Simulation summary

PET-MAD-S 1.6 (machine-learned potential) gives Ba2AuN (R3m) (remark: without LO-TO splitting) a highest zone-center phonon of 328 cm⁻¹.

PBEsol gives Zr2InN MAX phase a density of states within about 0.2 eV of the Fermi level of 0.407 states/eV per atom.

r2SCAN predicts that CaTlN (P4/nmm) has a formation energy of -0.49 eV per atom.

PBEsol gives B4PAs2Sb (Pmm2) a volume of 14.1 Å³ per atom.

rigid-ion Morse (force field) predicts that Sr3Sc4O9 (R3) (remark: doubtful) has a bulk modulus of 132 GPa.

r2SCAN gives MgYNi2P2 (P-3m1) a phonon-limited resistivity at 300 K of 16.9 μΩ cm.

optPBE-vdW predicts that NbSn2PtTe8 (P2/m) has a volume of 31.1 Å³ per atom.

PBEsol+D3 predicts that Al4AsSb3 (I-42m) has an electron effective mass of 0.20 electron masses.

r2SCAN gives PtNi3O6 (R3) a formation energy of -0.96 eV per atom.

r2SCAN gives Sn5Ge2Si3 (R3m) a density of states within about 0.2 eV of the Fermi level of 0.120 states/eV per atom.

HSE06 predicts that Sn2Ge3C (P3m1) has a density of states within about 0.2 eV of the Fermi level of 0.090 states/eV per atom, a shear modulus (Hill average) of 45.70 GPa, a Young's modulus (Hill average) of 113.8 GPa, an elastic constant C11 of 133.8 GPa, an elastic constant C12 of 45.80 GPa and an elastic constant C13 of 33.79 GPa.

r2SCAN predicts that Zr2Ni4ZnAl (P-3m1) has a volume of 14.4 Å³ per atom.

PBEsol gives PdNiIn (P4/nmm) (remark: without LO-TO splitting) a highest zone-center phonon of 227 cm⁻¹.

HSE06 gives KZn2InSe4 (I222) (remark: without LO-TO splitting) a highest zone-center phonon of 321 cm⁻¹.

PET-OMat-S (machine-learned potential) gives TaNb3AsN3 (Pmm2) a volume of 12.8 Å³ per atom.

HSE06 gives SrCoS2O8 (C2/m) a formation energy of -1.93 eV per atom.